compound  system  theory  d_min(N-Al) [Å]  d_min(N-Sc) [Å]  change in grain boundary normal expansion with respect to the clean boundary [Å]
Σ5 (210)[001] symmetric tilt grain boundary in L1_2-type Al3Sc doped with interstitial nitrogen  0.89 solute atoms per nm²  r2SCAN meta-GGA  1.93  2.17  0.05